Ti2Tc in I4/mmm was studied in DFT (r2SCAN), where its formation energy equals -0.40 eV per atom. PtRb2I6 in I4/m was studied in r2SCAN+rVV10, where its formation energy equals -0.91 eV per atom. Ag3I2Cl in Imm2 was studied in r2SCAN+rVV10, where its formation energy equals -0.36 eV per atom. SnKAs in P63mc was studied in r2SCAN+rVV10, where its formation energy equals -0.48 eV per atom. Within DFT (r2SCAN), Nb4N5 in I4/m is found to have a formation energy of -1.23 eV per atom. SnNbTa in Pnma was studied in DFT (r2SCAN), where its formation energy equals -0.10 eV per atom. Within DFT (r2SCAN), Cd2K2GeAs in P4mm is found to have a formation energy of -0.33 eV per atom. Within r2SCAN+rVV10, Cs3SbOSe3 in Cmc21 is found to have a formation energy of -1.21 eV per atom. Within DFT (PBEsol), AlSrSi in P63/mmc is found to have a formation energy of -0.41 eV per atom. Within DFT (PBEsol), PtRhHfSc in F-43m is found to have a formation energy of -0.99 eV per atom. Pd3CaSi2 in P6/mmm was studied in DFT (PBEsol), where its formation energy equals -0.80 eV per atom. NaMnF3 in Pnma was studied in r2SCAN+U, where its formation energy equals -2.97 eV per atom. PdThAs2 in P4/nmm was studied in DFT (r2SCAN), where its formation energy equals -1.05 eV per atom. Within DFT (r2SCAN), HoPb2SbO6 in P21/c is found to have a formation energy of -2.08 eV per atom. Within DFT (r2SCAN), Ni2PrGe2 in I4/mmm is found to have a formation energy of -0.71 eV per atom. KI2O5F in Cm was studied in r2SCAN+rVV10, where its formation energy equals -0.88 eV per atom.